Computed values

When the reaction O-H* + MoO2Cl2 → O-MoO2Cl* + HCl at a full inhibitor layer of (dimethylamino)trimethylsilane (bound by SiMe3(NMe2) + H* → SiC3H9* + C2H7N; 3.9 per nm²) on a-Ta₂O₅ with a surface OH coverage of 4.7 per nm² (surface cell area 1.27 nm², p = 10 Pa) is calculated with transition-state theory on HSE06-D3(BJ)//r2SCAN+rVV10 (remark: not checked against measurements; from a constrained structure, not a true saddle; one patch of a glass that a learned potential made; the constraint may raise the top; the slab has a lower form; the true top may be higher; with estimated vibrations), the log10(r_net / s⁻¹) per site at 250 °C, competing reactions neglected is -21.5, the log10(r_net / s⁻¹) per site at 400 °C, competing reactions neglected is -17.1 and the log10(r_net / s⁻¹) per site at 550 °C, competing reactions neglected is -14.3.

We ran r2SCAN ΔSCF on r2SCAN+rVV10 geometries on an N atom (in C10H29N4Ta; bonded to 2 C and Ta) of reacted Ta(NtBu)(NMe2)3 (turned into C10H29N4Ta (with H2 from the slab, on O)) on α-cristobalite SiO₂(101) with 4.9 Q³ silanols/nm² (adsorbate coverage of 0.61 per nm²) (remark: not checked against measurements; other products may be lower) and found that its core-level N 1s binding-energy shift (relative to N bonded to 2 C and Ta in gaseous Ta(NtBu)(NMe2)3) is 0.81 eV, its initial-state part of the N 1s shift (relative to N bonded to 2 C and Ta in gaseous Ta(NtBu)(NMe2)3) is 1.40 eV and its final-state (screening) part of the N 1s shift (relative to N bonded to 2 C and Ta in gaseous Ta(NtBu)(NMe2)3) is -0.59 eV.

When anatase-type TiO₂ doped with 1 Ti-site Ca and 2 O-site F per 16 formula units (most stable ordering identified (P4̄m2), optimized at zero stress) is calculated with r2SCAN+rVV10 (remark: not checked against measurements), the average length of the bonds to titanium is 1.935 angstrom, the d_min of Ti bonds is 1.830 angstrom, the Ti effective coordination number is 5.8, the maximum displacement of titanium atoms from their ideal sites is 0.16 angstrom, the average length of the bonds to calcium is 2.290 angstrom and the d_min of Ca bonds is 2.284 angstrom.

When Si diffusion via vacancies in NiAl (Pm3̄m) (occupying the Al lattice site, associated with a missing Al atom) is calculated with optB86b-vdW on r2SCAN geometries (remark: the same calculation in r2SCAN missed its lab check; an upper bound), the Ea for diffusion at constant cv is 1.65 eV.

When an O atom (bonded to 1 In and 3 Ga at 1.86 to 2.62 Å) in a-InGaZnO₄ (cooling rate 270 K/ps) (quenched structure 4, no defects) is calculated with r2SCAN with semicore states (remark: such values missed their lab check; a learned potential made the glass; the sign means little, as η is near 1), the ¹⁷O quadrupolar coupling constant C_Q is -3.46 MHz.

We ran rev-vdW-DF2 on OH adsorbed on the W (110) facet and found that its net Bader charge of the adsorbate is -0.64 e, its change in work function due to adsorption of one adsorbate per 1.14 nm² is -0.42 eV and its highest adsorbate normal-mode frequency (harmonic approximation) is 3610 1/cm.

We ran r2SCAN+rVV10 on a Hf atom (bonded to 4 Br, and to 2 O of the surface) of intact adsorbed HfBr4 on surface-hydroxylated m-HfO₂(1̄11) (2.3 OH_t and 2.3 OH_br per nm²) (adsorbate coverage of 0.76 per nm²) (remark: at best metastable, as a reacted form is lower; a bond of the surface opens) and found that its distance from Hf to its nearest bonded Br neighbour is 2.53 angstrom, its longest Hf–Br bond length is 2.84 angstrom, its shortest Hf–O bond length to the surface is 1.96 angstrom, its longest adsorbate–surface Hf–O bond is 2.21 angstrom and its height along the surface normal, measured from the adsorbate-free slab's topmost heavy atom is 0.6 angstrom.

We ran LAK ΔSCF on r2SCAN geometries on a hydroxyl's O at interstitial H (charge -1; with two electrons trapped on metals) in a-Ga-Zn-O (cation ratio Ga:Zn = 1:1) (remark: a learned potential made the glass; without the cell's charged background, about 0.2 eV higher per unit of positive charge; some sites may ionize in a larger cell; most sites include a lasting rearrangement of the glass; most sites are probably less stable than at charge +1) and found that its O 1s ⟨ΔEb⟩ over 8 sites (zero at the mean O binding energy of the film without defects) is 0.98 eV, its O 1s core-level binding energy shift relative to the O average in the defect-free film (minimum over 8 sites) is 0.48 eV and its O 1s BE shift vs. the defect-free film's O mean (highest of 8 sites) is 1.33 eV.

We ran PBEsol with a finer k-mesh on r2SCAN+rVV10 geometries on a parallel-plate capacitor of wurtzite-type AlN(0001) with both Ni(111) plates grounded (idealized single-domain stack with sharp interfaces, film of 8 cation planes, its in-plane lattice imposed on cubic close-packed Ni) (remark: the same calculation in HSE06 missed its lab check) and found that its n-type Schottky barrier with polarisation pointing away from the interface is 2.44 eV, its electron injection barrier at the electrode to which the polarization points is 2.68 eV, its EF − EV at the interface that the polarisation points away from is 1.78 eV and its Schottky barrier for holes ΦBp (P toward the contact) is 1.54 eV.

We ran B2GP-PLYP-D3(BJ)//ωB97X-D3(BJ) on the loss of H⁻ from AlH(OH₂) on gas-phase electron attachment to leave neutral Al(OH₂) (remark: not checked against measurements; a structure keeps a stray imaginary mode) and found that its thermochemical threshold at 0 K is 2.50 eV.

When Rh₂Si(102) (Pnma) (outer planes as cut: Rh/Rh/Rh/Si at depths of 0.0/0.4/0.9/1.1 Å, axes: 5.5 × 3.9 × 7.4 Å) is calculated with r2SCAN+rVV10//rev-vdW-DF2 (remark: not checked against measurements), the work function is 4.73 eV.

We ran RPBE + a Boltzmann size-effect model on Ta₂N (P3̄m1) (single-crystalline, specularity parameter p = 0, average over crystal orientations) (remark: not checked against measurements; its bulk resistivity comes from a calculation that missed its lab check) and found that its square-wire resistivity at 295 K and 5 nm linewidth is 38.9 micro-ohm cm, its square-wire resistivity at 295 K and 10 nm linewidth is 28.1 micro-ohm cm, its square-wire resistivity at 295 K and 20 nm linewidth is 22.8 micro-ohm cm and its square-wire resistivity at 295 K and 50 nm linewidth is 19.9 micro-ohm cm.

We ran DFT (r2SCAN) on B at the Σ11 (332)[1-10] symmetric tilt grain boundary in bcc Mo (interstitial, 4.3 solute atoms per nm²) and found that its min. B-Mo interatomic distance, d_min is 2.14 angstrom, its B solute Bader net charge is -0.91 e and its increase in normal expansion over the pure, solute-free grain boundary is 0.32 angstrom.

We ran r2SCAN+rVV10 on the band of the C-C stretch of CH bonded to two C and Ru (the higher in wavenumber of 2 such; 2 modes per cell) at the reacting site after the step Si-H* + RuCp2 → Si-Ru(C5H5)* + CpH on H-terminated Si(100)-(2×1) (one H per dimer atom) (1.2 nm² surface cell) (remark: the product may have lower forms) and found that its mean length of the bonds involved in the stretch is 1.431 angstrom, its Cartesian spring constant between the bonded atoms along the internuclear axis is 27.5 eV/Å² and its participation of the named motion in the band is 68 %.

When the ligand transfer F* + AlCl(CH3)2 → CH3* + AlFCl(CH3), which hands CH3 to a top In atom (originally bonded to 3 O and 3 F) on fluorinated bixbyite In₂O₃(111) with 3.4 F/nm² (1.78 nm² supercell) is calculated with rev-vdW-DF2//r2SCAN+rVV10 (remark: not checked against measurements), the ΔE_ads before reaction (negative if bound) is -1.96 eV, the net reaction energy including product desorption, relative to the separated reactants is -0.04 eV, the E(adsorbed products) − E(separated reactants) is -2.62 eV and the energy to desorb the gaseous product is 2.58 eV.

We ran HSE06 on r2SCAN geometries on an O vacancy holding one H (charge 0; as H on metal; the missing O was bonded to 2 Ga and 1 Zn; nearest metals Ga at 1.7 Å, Zn at 1.9 Å, Ga at 1.9 Å, Ga at 2.9 Å and Zn at 3.5 Å) in amorphous InGaZnO_x (In/Ga/Zn molar ratio 1/3/2) (remark: not checked against measurements; a learned potential made the glass; this form is never the stable one in HSE06) and found that its standard deviation of the full EPR spectrum due to In, Ga and H hyperfine splittings is 96.2 mT, its standard deviation σ of the entire In, Ga and H hyperfine pattern in ESR after removing the nucleus with the largest contribution is 20.7 mT and its spin participation ratio (as a fraction of a cell of about 170 atoms) is 0.037.

We ran ωB97X-D3(BJ) on gaseous HfI(NMe2)2⁻ (singlet, anion of: bis(dimethylamido)iodohafnium) and found that its Hirshfeld charge on Hf is 0.10 e, its Hirshfeld charge on I is -0.40 e and its Hirshfeld fragment charge of each dimethylamide ligand is -0.34 e.

When the jump of one solute Al atom into a neighboring Ag vacancy in Ag (Fm-3m) (2.9 Å jump with fractional vector 0, 0.5, 0.5) is calculated with RPBE + a wind-force scattering model (remark: the same calculation in r2SCAN missed its lab check), the electron-wind parameter K = ρZ_wind for I ∥ jump vector, counted negative when the wind drives the atom along the electron flow is -303 micro-ohm cm.

When N on Al's site in wurtzite AlN (P63mc) (net spin 2 μB at charge -2 and 1 μB at charge -3, in a metastable form at charge -3) is calculated with DD-r2SCAN (remark: such values missed their lab check), the PL FWHM (0 K, hole capture, initial charge -3) is 0.62 eV.

When an Sc_Al–V_N pair at the 180° domain wall lying in the (101̄0) plane of wurtzite AlN (m-plane IDB*, defect in the +1 charge state at (0.333, 0.667, 0) + (0.333, 0.667, -0.5), nonpolar parent setting, areal density 1/(93 Å²)) is calculated with r2SCAN+rVV10 (remark: not checked against measurements; uncorrected for its images' field, which can attract the wall), the E_bind (defect–wall, positive when attractive) is 0.246 eV and the abs(ΔE) between the two domains is 0.225 eV.

We ran DFT (LDA) on Sc-doped wurtzite AlN with Sc on 16.7% of cation sites ((0001) film, +3% biaxial strain, one Al₄₀Sc₈N₄₈ SQS, single-domain) (remark: not checked against measurements) and found that its elastic modulus C11 is 311 GPa, its elastic modulus C12 is 125 GPa, its elastic modulus C13 is 128 GPa, its elastic modulus C33 is 182 GPa and its elastic modulus C44 is 124 GPa.

We ran DFT (r2SCAN) on SnO₂:Se (P42/mnm, 2.08% of the O sublattice, [Se] = 1.1×10²¹ cm⁻³) (periodic array of neutral dopants, at the undoped r2SCAN lattice, site symmetry m) (remark: not checked against measurements; another form is close in energy, and other methods may prefer it) and found that its eigenstrain along the c axis is 0.424 %, its in-plane lattice strain (⊥ c) on relaxing the cell is 0.756 %, its ratio of linear lattice strain to dopant concentration, ε/N is 5.62 Å³ and its computed lattice-strain contribution to the doping-induced band gap change is -0.216 eV.

When the gas-phase reaction Ge(OEt)4 + H2S → Ge(OEt)3(SH) + EtOH is calculated with ωB97M(2)//PBE0-D3(BJ) (remark: not checked against measurements; the barrier from the reactants' complex may be much higher), the apparent enthalpy barrier of the single step at 298 K, relative to infinitely separated reactants is 76.2 kJ/mol.

We ran rev-vdW-DF2 on loss of one H atom from adsorbed AlHCl to the surface, forming AlCl* and H*, on Al-terminated CuAl₂(001) (θ phase) (remark: this method missed its lab check) and found that its reaction barrier measured from the adsorbed reactant is 0.56 eV.